Simulation summary

Q: What does DFT (r2SCAN) give for La2Pd2SiP (space group P-6m2)?
A: The ΔE_f is -1.21 eV per atom.

Task: estimate the DFT (r2SCAN) result for titania(H).
Answer: ΔE_f -3.26 eV per atom
When TiO2 (phase not stated) is measured, the formation enthalpy is -939.7 kJ/mol (298.15 K).

Task: estimate the DFT (r2SCAN) result for Cr2CoIr5 (space group Amm2).
Answer: ΔE_f -0.16 eV per atom

Task: estimate the r²SCAN+U result for Ba3SrFe2O9 (space group P-3m1).
Answer: ΔE_f -2.24 eV per atom

Task: estimate the DFT (r2SCAN) result for ScPt6Sn (space group P4/mmm).
Answer: ΔE_f -0.77 eV per atom

Q: What does DFT (r2SCAN) give for ZrRhAg2 (space group I4/mmm)?
A: The ΔE_f is -0.35 eV per atom.

Q: What does r²SCAN+U+rVV10 give for NiPd(NH3)4(C2O4)2·4H2O (space group I222)?
A: The ΔE_f is -0.89 eV per atom.

Q: What does r²SCAN+rVV10 give for C17H14O3 (space group P-1)?
A: The ΔE_f is -0.13 eV per atom.

Task: estimate the r²SCAN+rVV10 result for C12H16Br2O2 (space group P-1).
Answer: ΔE_f -0.20 eV per atom

Task: estimate the DFT (r2SCAN) result for RbAg2AsO4 (space group I-42m).
Answer: ΔE_f -1.14 eV per atom

Task: estimate the DFT (r2SCAN) result for Sr2CdIrO6 (space group P2_1/c).
Answer: ΔE_f -1.93 eV per atom

Q: What does DFT (r2SCAN) give for Sr2CuReO6 (space group C2/m)?
A: The ΔE_f is -2.24 eV per atom.

Q: What does DFT (r2SCAN) give for Pd2Pt4In2B (space group I4/mmm)?
A: The ΔE_f is -0.52 eV per atom.

Task: estimate the DFT (r2SCAN) result for MgRh2Sb (space group I4/mmm).
Answer: ΔE_f -0.56 eV per atom

Q: What does DFT (r2SCAN) give for Ba3AuIn (space group Fmmm)?
A: The ΔE_f is -0.57 eV per atom.

Task: estimate the DFT (r2SCAN) result for CsPdHg3 (space group Pm-3m).
Answer: ΔE_f -0.32 eV per atom